According to r2SCAN+rVV10, the etch step Br2(g) → Br (held as an anion, near the surface but with no covalent bond to it) + Br (on the site's own Ge and its neighbour Ge), with the surface's Ge-Ge (the named bond) parted (the first reaction of Br2 near the Ge-Ge chain bond of (*Ge)(*GeH)2GeBr) on Ge(110) with one H on each top Ge atom (1.36 nm² surface cell) (remark: not checked against measurements) has a binding energy of the reactant on the surface before reaction (negative if bound) of -0.39 eV and a reaction energy referenced to the separated reactants of 0.17 eV.